Simulation summary

We ran r²SCAN on TiFeIrIn (F-43m, No. 216) (remark: has imaginary modes) and found that its lowest phonon frequency ω_min (imaginary shown as negative) is -112 cm-1 and its max. phonon frequency is 255 cm-1. We ran r²SCAN on Hf2Ir (Fd-3m) (remark: has imaginary modes) and found that its lowest phonon frequency ω_min (imaginary shown as negative) is -42 cm-1 and its max. phonon frequency is 174 cm-1. When BaTeSe (Imm2) is calculated with r2SCAN+rVV10 (remark: has imaginary modes), the lowest phonon frequency ω_min (imaginary shown as negative) is -41 cm-1 and the max. phonon frequency is 184 cm-1. We ran r2SCAN+rVV10 on TlLaSnBr6 (P-31c, No. 163) (remark: has imaginary modes) and found that its lowest phonon frequency ω_min (imaginary shown as negative) is -15 cm-1 and its max. phonon frequency is 187 cm-1. We ran r²SCAN on YCu2F8 (I422, No. 97) (remark: has imaginary modes) and found that its lowest phonon frequency ω_min (imaginary shown as negative) is -114 cm-1. We ran r2SCAN+rVV10 on Mo2Sb2O11 (R-3m, No. 166) (remark: has imaginary modes) and found that its lowest phonon frequency ω_min (imaginary shown as negative) is -138 cm-1 and its max. phonon frequency is 1031 cm-1. When gadolinium tantalate (GdTaO4) (Cmc21, No. 36) is calculated with r²SCAN (remark: has imaginary modes), the lowest phonon frequency ω_min (imaginary shown as negative) is -83 cm-1, the max. phonon frequency is 939 cm-1 and the highest LO phonon frequency at Γ is 906 cm-1. When LiTlThSe3 (Cmcm, No. 63) is calculated with r2SCAN+rVV10 (remark: has imaginary modes), the lowest phonon frequency ω_min (imaginary shown as negative) is -11 cm-1, the max. phonon frequency is 420 cm-1 and the highest LO phonon frequency at Γ is 420 cm-1. We ran r2SCAN+U on Bi2MgCrO6 (P-1, No. 2) (remark: has imaginary modes) and found that its lowest phonon frequency ω_min (imaginary shown as negative) is -80 cm-1. When Ca2ZrMoO6 (P-1, No. 2) is calculated with r2SCAN+U (remark: has imaginary modes), the lowest phonon frequency ω_min (imaginary shown as negative) is -116 cm-1 and the max. phonon frequency is 801 cm-1. When Zr(O2)(SO4) (Pnma) is calculated with r²SCAN (remark: has imaginary modes), the lowest phonon frequency ω_min (imaginary shown as negative) is -112 cm-1 and the max. phonon frequency is 1281 cm-1. We ran r²SCAN on yttrium scandate (YScO3) (Imma, No. 74) (remark: has imaginary modes) and found that its lowest phonon frequency ω_min (imaginary shown as negative) is -151 cm-1, its max. phonon frequency is 725 cm-1 and its highest LO phonon frequency at Γ is 725 cm-1. When TiWO4 (Cmmm, No. 65) is calculated with r2SCAN+U (remark: has imaginary modes), the lowest phonon frequency ω_min (imaginary shown as negative) is -531 cm-1 and the max. phonon frequency is 792 cm-1. We ran r2SCAN+rVV10 on In2SeS (P3m1, No. 156) (remark: has imaginary modes) and found that its lowest phonon frequency ω_min (imaginary shown as negative) is -12 cm-1, its max. phonon frequency is 367 cm-1 and its highest LO phonon frequency at Γ is 367 cm-1. We ran r2SCAN+U on Na2NiCrF7 (Imma) (remark: has imaginary modes) and found that its lowest phonon frequency ω_min (imaginary shown as negative) is -38 cm-1, its max. phonon frequency is 647 cm-1 and its highest LO phonon frequency at Γ is 639 cm-1. When Sb3TeS6 (P21/m) is calculated with r2SCAN+rVV10 (remark: has imaginary modes), the lowest phonon frequency ω_min (imaginary shown as negative) is -118 cm-1 and the max. phonon frequency is 354 cm-1. We ran r²SCAN on Ba3HfRu2O9 (P63/mmc, No. 194) (remark: has imaginary modes) and found that its lowest phonon frequency ω_min (imaginary shown as negative) is -771 cm-1. When boron (B) (P42/nnm, No. 134) is calculated with r²SCAN (remark: has imaginary modes), the lowest phonon frequency ω_min (imaginary shown as negative) is -151 cm-1 and the max. phonon frequency is 1015 cm-1. We ran r2SCAN+U on TaMoO4 (Cmmm) (remark: has imaginary modes) and found that its lowest phonon frequency ω_min (imaginary shown as negative) is -51 cm-1 and its max. phonon frequency is 814 cm-1. When GeSbS (C2/m, No. 12) is calculated with r2SCAN+rVV10 (remark: has imaginary modes), the lowest phonon frequency ω_min (imaginary shown as negative) is -134 cm-1 and the max. phonon frequency is 409 cm-1. When NiRuF5 (C2/c, No. 15) is calculated with r2SCAN+U (remark: has imaginary modes), the lowest phonon frequency ω_min (imaginary shown as negative) is -95 cm-1, the max. phonon frequency is 631 cm-1 and the highest LO phonon frequency at Γ is 630 cm-1. When YCuO3 (P63cm, No. 185) is calculated with r²SCAN (remark: has imaginary modes), the lowest phonon frequency ω_min (imaginary shown as negative) is -187 cm-1. We ran r2SCAN+rVV10 on BaAg2Te2 (Pnma, No. 62) (remark: has imaginary modes) and found that its lowest phonon frequency ω_min (imaginary shown as negative) is -7 cm-1 and its max. phonon frequency is 149 cm-1. When Pd2ZrSn (Fm-3m) is calculated with r²SCAN (remark: has imaginary modes), the lowest phonon frequency ω_min (imaginary shown as negative) is -32 cm-1 and the max. phonon frequency is 186 cm-1. When Sr3Sc2TeO9 (P-3m1, No. 164) is calculated with r²SCAN (remark: has imaginary modes), the lowest phonon frequency ω_min (imaginary shown as negative) is -141 cm-1 and the max. phonon frequency is 827 cm-1. We ran r²SCAN on elemental mercury (Hg) (P6/mmm, No. 191) (remark: has imaginary modes) and found that its lowest phonon frequency ω_min (imaginary shown as negative) is -9 cm-1 and its max. phonon frequency is 73 cm-1. We ran r²SCAN on cesium strontium fluoride (CsSrF3) (Pm-3m, No. 221) (remark: has imaginary modes) and found that its lowest phonon frequency ω_min (imaginary shown as negative) is -57 cm-1, its max. phonon frequency is 444 cm-1 and its highest LO phonon frequency at Γ is 417 cm-1. We ran r²SCAN on Sr2ZnIrO6 (P-1, No. 2) (remark: has imaginary modes) and found that its lowest phonon frequency ω_min (imaginary shown as negative) is -20 cm-1 and its max. phonon frequency is 765 cm-1. When Ca3Ag2F8 (P2/m) is calculated with r²SCAN (remark: has imaginary modes), the lowest phonon frequency ω_min (imaginary shown as negative) is -18 cm-1, the max. phonon frequency is 454 cm-1 and the highest LO phonon frequency at Γ is 454 cm-1. We ran r²SCAN on Ba3(BO3)(PO4) (P63mc, No. 186) (remark: has imaginary modes) and found that its lowest phonon frequency ω_min (imaginary shown as negative) is -29 cm-1, its max. phonon frequency is 1256 cm-1 and its highest LO phonon frequency at Γ is 1256 cm-1. When K3Y(PO4)2 (P-3m1, No. 164) is calculated with r²SCAN (remark: has imaginary modes), the lowest phonon frequency ω_min (imaginary shown as negative) is -68 cm-1, the max. phonon frequency is 1215 cm-1 and the highest LO phonon frequency at Γ is 1215 cm-1. We ran r²SCAN on Ba2ZnMoN4 (Pmmn) (remark: has imaginary modes) and found that its lowest phonon frequency ω_min (imaginary shown as negative) is -36 cm-1, its max. phonon frequency is 924 cm-1 and its highest LO phonon frequency at Γ is 924 cm-1.